Chlorine at the phosphorus position (next to 4 Hf and 2 Sc) in Sc3Hf5P8 (space group #166) (doped with 12.5% chlorine) was studied in MN15-L, where its density of states within about 0.4 eV of the Fermi level equals 0.288 states/eV per atom.
Within WC, Ba2Au3AgGa4 (space group #21) is found to have a density of states within about 0.4 eV of the Fermi level of 0.526 states/eV per atom.
Zr substituting for Ti (site 2 of 4) in Ti7C3N4 (space group R-3m) (14.3% Zr) was studied in v2-sregTM, where its density of states within about 0.4 eV of the Fermi level equals 0.323 states/eV per atom.
Chlorine at the fluorine position in Rb2NaTiF6 (space group #225) (site fraction 1/24) was studied in DFT-PBEsol, where its density of states within about 0.4 eV of the Fermi level equals 0.380 states/eV per atom, its spin polarisation near the Fermi level equals 95.60 %, its net spin moment of the cell equals 4 μB and its largest spin moment on one atom equals 0.783 μB.
Within r2SCAN+D3(BJ)+SOC, a neutral Sc-on-Sb antisite in Sc10Sb3As3 (space group P-62m) (32-atom cell) is found to have a density of states within about 0.4 eV of the Fermi level of 0.855 states/eV per atom.
CrPdAg2 (space group #123) was studied in DFT-r2SCAN, where its density of states within about 0.4 eV of the Fermi level equals 0.464 states/eV per atom, its spin polarisation near the Fermi level equals 60.73 %, its shear modulus (Hill average) equals 43.46 GPa, its Young's modulus (Hill average) equals 116.2 GPa, its elastic constant C11 equals 149.6 GPa and its elastic constant C12 equals 107.0 GPa.
Within WC, TiMo7 (space group #166) is found to have a density of states within about 0.4 eV of the Fermi level of 0.552 states/eV per atom.
A neutral gold vacancy defect (4-fold site) in Ba2Au3Sn4Ge (space group #115) (supercell of 30 atoms) was studied in SCAN+rVV10, where its density of states within about 0.4 eV of the Fermi level equals 0.390 states/eV per atom.
Ir5Rh3 (space group #123) was studied in DFT-PBEsol, where its density of states within about 0.4 eV of the Fermi level equals 1.078 states/eV per atom, its shear modulus (Hill average) equals 215.0 GPa, its Young's modulus (Hill average) equals 536.5 GPa, its elastic constant C11 equals 669.8 GPa, its elastic constant C12 equals 156.8 GPa and its elastic constant C13 equals 240.6 GPa.
Neutral aluminum on the copper site (next to 6 Al and 8 Cu) in Cu4Al3 (space group #148) (supercell of 28 atoms) was studied in WC, where its density of states within about 0.4 eV of the Fermi level equals 0.262 states/eV per atom.
Within BEEF-vdW, chromium at the antimony position in famatinite (Cu3SbS4) (site fraction 1/4) is found to have a density of states within about 0.4 eV of the Fermi level of 0.421 states/eV per atom, a spin polarisation near the Fermi level of 12.54 %, a net spin moment of the cell of 1.362 μB and a largest spin moment on one atom of 1.998 μB.
Within DFT-r2SCAN, FeCoNiAu3 (space group #6) is found to have a density of states within about 0.4 eV of the Fermi level of 0.722 states/eV per atom, a spin polarisation near the Fermi level of -60.75 %, a largest spin moment on one atom of 3.282 μB and an energy of mixing from FeCoNi4 and FeCoAu4 in the Amm2 structure of 51.12 meV/atom.